Simulation summary

Within DFT-LDA, Cd2Zn4S5Te [P3] (-1.5% biaxial strain in the (0001) plane) is found to have a calculated direct gap E_g,dir of 1.575 eV.
hexagonal Gd2O3 [P-3m1, No. 164] ([11-20]–[1-100] shear strain: +3.6%) was studied in r²SCAN, where its largest local spin magnetic moment μ_spin equals 6.752 Bohr magnetons, its ΔE vs. the undeformed cell equals 2.921 meV per atom and its stress in shear equals 1.895 GPa.
Within r²SCAN, ordered Hg0.5Cd0.5S0.5Te0.5 [R3m, No. 160] (+1% equibiaxial strain in (0001)) is found to have an a-axis lattice constant of 4.466 angstrom, a unit cell dimension c of 21.46 angstrom, a theoretical density of 6.353 g/cm3, an average distance from each atom to its closest neighbor of 2.634 angstrom, a shortest Hg–neighbor distance in the first coordination shell of 2.677 angstrom and a maximum first-shell bond length around mercury of 2.825 angstrom.
Within GGA-PBEsol, Ge1 Nb3 O6 [P6322, No. 182] ((0001) biaxial strain, ε_∥ = +1.6%, ε_⊥ = 0) is found to have a mean density of states in a window of roughly ±0.4 eV centred on E_F of 0.435 states/eV per atom, a ΔE vs. the undeformed cell of 8.949 meV per atom and an average in-plane normal stress (+ tensile, − compressive) of 6.937 GPa.
Se1 Te1 Zr1 [P1, No. 1] (P1 ordering, 58% unlike pairs) was studied in HSE, where its calculated E_gap equals 0.0 eV.
ordered In0.5Ga0.5P [P3m1, No. 156] was studied in r²SCAN, where its calculated direct gap E_g,dir equals 1.061 eV. When In0.5Ga0.5P (alloy, F-43m) is measured, the band gap is 1.92 eV (298 K, totally disordered alloy, near 1:1 Ga:In).
B4 Mo3 Pt1 [Pmmm, No. 47] (+1.5% [100] uniaxial strain, lateral dimensions fixed) was studied in r²SCAN, where its mean density of states in a window of roughly ±0.2 eV centred on E_F equals 0.462 states/eV per atom, its ΔE vs. the undeformed cell equals 3.235 meV per atom and its longitudinal stress in uniaxial tension (+) or compression (−) equals 6.752 GPa.
Cd1 O7 S2 [P-1, No. 2] was studied in GGA-PBEsol, where its theoretical density equals 3.055 g/cm3, its average distance from each atom to its closest neighbor equals 1.551 angstrom, its a-axis lattice constant equals 5.184 angstrom, its lattice parameter b equals 7.134 angstrom, its unit cell dimension c equals 8.842 angstrom and its average nearest-neighbor distance at the 6-coordinate Cd site equals 2.266 angstrom.
C2N4O4S3 [C2/c] was studied in DFT-LDA, where its calculated E_gap equals 1.7 eV.
Within BEEF-vdW, ordered Ba0.5Ca0.5InBi2 [Imma, No. 74] (constrained to the BaCaMg2Bi4 lattice) (remark: doubtful) is found to have a mean density of states in a window of roughly ±0.4 eV centred on E_F of 0.623 states/eV per atom.
Within PET-OMAD-S (machine-learned potential), Cs2 Se5 [C2/m, No. 12] is found to have a K_0 of 12 GPa.
Within GGA-PBEsol, Cd1 Pb4 S5 [I4/mmm, No. 139] (uniaxial strain ∥ [100]: -2%) (remark: doubtful: the gap is so narrow that the bands may be inverted) is found to have a harmonic average of the effective mass of holes over crystal directions of 0.195 m_0.
Within r²SCAN, Zr3TaNb8 [R3m] (on the lattice of Zr3TaCr8) is found to have a mean density of states in a window of roughly ±0.4 eV centred on E_F of 0.883 states/eV per atom.
As1 La4 P1 Te2 [Pmm2, No. 25] was studied in r²SCAN, where its mean density of states in a window of roughly ±0.2 eV centred on E_F equals 0.363 states/eV per atom.
Co3 Ga1 Ti2 [R-3m, No. 166] was studied in r²SCAN, where its formation energy equals -0.3 eV atom⁻¹.
N1 Zr4 [Pm-3m, No. 221] was studied in OFR2, where its volume per atom equals 19 A^3/atom.
ordered PbS0.2Te0.8 [R-3m, No. 166] was studied in GGA-PBEsol, where its conduction-band effective mass equals 0.12 m_0.
chalcopyrite MgSiAs2 ((100) biaxial strain, ε_∥ = -4.5%, ε_⊥ = 0) was studied in SCAN, where its optical absorption threshold at 10 per micron equals 2.836 eV, its reflectance R at λ = 589 nm equals 29.60 %, its refractive index n (λ = 589 nm) equals 3.387, its extinction coefficient at 589 nm equals 0.006, its refractive index n (λ = 193 nm) equals 1.760 and its extinction coefficient at 193 nm equals 2.512.
Al2 Ga1 In3 N6 [P1, No. 1] was studied in GGA-PBEsol (remark: doubtful), where its harmonic average of the effective mass of holes over crystal directions equals 0.318 m_0.
Ta2 Zn1 [Fmmm, No. 69] was studied in WC, where its mean density of states in a window of roughly ±0.2 eV centred on E_F equals 0.802 states/eV per atom and its mean Fermi speed equals 4.440 10⁵ m/s.
Within GGA-PBEsol, NaAl2S3I [Cm] is found to have a volume per atom of 26 A^3/atom.
Al2 Co3 Mn1 [P-3m1, No. 164] (uniaxial strain ∥ [0001]: +3%) was studied in r²SCAN, where its mean density of states in a window of roughly ±0.4 eV centred on E_F equals 0.553 states/eV per atom, its spin polarisation of the electronic states near the Fermi level equals 33.91 % and its largest local spin magnetic moment μ_spin equals 2.955 Bohr magnetons.
Cd1 Na6 Sn2 [C2/m, No. 12] (2 GPa) was studied in DFT-LDA, where its mean density of states in a window of roughly ±0.2 eV centred on E_F equals 0.169 states/eV per atom.
Hf1 Mo1 S2 Te2 [P3m1, No. 156] was studied in SCAN (remark: doubtful: the average over energy may be far from the value at the Fermi level itself, and can even change the other way), where its mean density of states in a window of roughly ±0.2 eV centred on E_F equals 0.413 states/eV per atom.
Mo1 Se6 V2 [P-6m2, No. 187] was studied in rev-vdW-DF2, where its volume per atom equals 21 A^3/atom.
Ca1 Cd1 Mo2 O8 [I-4, No. 82] was studied in SevenNet-l3i5 (machine-learned potential), where its minimum optical phonon frequency ω_min at the Γ point (imaginary modes negative) equals 89.97 1/cm.
Within r²SCAN, Ba1 Pd1 S2 [Cmcm, No. 63] (-1% equibiaxial strain in (001)) (remark: doubtful) is found to have a harmonic average of the effective mass of holes over crystal directions of 1.191 m_0.
PdNi [Cmcm] (spins ferromagnetic) was studied in r²SCAN, where its volume per atom equals 13 A^3/atom.
Ta2Cr [I4/mmm] was studied in HSEsol+SOC, where its mean density of states in a window of roughly ±0.2 eV centred on E_F equals 0.733 states/eV per atom and its mean Fermi speed equals 4.789 10⁵ m/s.
F6 Ga1 Sb1 [R-3, No. 148] was studied in r²SCAN, where its theoretical density equals 4.506 g/cm3, its a-axis lattice constant equals 5.215 angstrom, its unit cell dimension c equals 14.34 angstrom and its average nearest-neighbor distance at the 6-coordinate Sb site equals 2.199 angstrom.
Within PBEsol+DMFT, S4 Te2 Ti3 [P3m1, No. 156] (constrained to the Hf3S4Te2 lattice) is found to have a largest paramagnetic-state d-shell local moment at long times of 0.057 Bohr magnetons and a largest instantaneous d-electron local moment of 1.484 Bohr magnetons.
Al2 Cu1 Ru1 [Imm2, No. 44] was studied in MACE-MPA-0 (machine-learned potential) (remark: without LO-TO splitting), where its highest Γ-point phonon frequency equals 317 1/cm.